DFT results

Formula  Space group  Case  Theory  Remark  Result
amorphous LaAlO3  -  one H2 molecule, at one cell's lowest site, centred 2.34 Å from the nearest atom of the undisturbed glass, closest contact H to O 2.10 Å  rev-vdW-DF2 on r2SCAN+rVV10 geometries  not checked against measurements; a learned potential made the glass  incorporation energy E_inc (free-gas reference, negative means bound) 0.03 eV
rutile magnesium fluoride  #136  carbon atom occupying a magnesium lattice site (C_Mg)  DD-RSH-CAM  the host's gap may be too wide  transition level ε(1-/2-) measured from the VBM 10.44 eV; transition level ε(1-/2-) measured down from the CBM 3.77 eV; transition level ε(2-/3-) measured from the VBM 13.21 eV; transition level ε(2-/3-) measured down from the CBM 1.00 eV; transition level ε(3-/4-) measured from the VBM 13.54 eV; transition level ε(3-/4-) measured down from the CBM 0.68 eV
rutile germania  #136  interstitial iron atom (Fe_i)  HSE06  a lower state may be missing; a charge may not be stable; a further charge may be stable; this method missed its lab check  max. stable charge state q 4 e
a-InGaO (In:Ga = 2:1)  -  O atom (bonded to 2 In and 1 Ga; 2.69 Å from the defect) at an O vacancy holding two H (charge +2; as one H on metal and a hydroxyl; the missing O was bonded to 4 In; nearest metals In at 2.1 Å, In at 2.2 Å, In at 2.5 Å, In at 2.6 Å and Ga at 3.6 Å)  HSE06 on r2SCAN geometries  such values missed their lab check; a learned potential made the glass  ¹⁷O NMR quadrupolar coupling parameter C_Q 6.35 MHz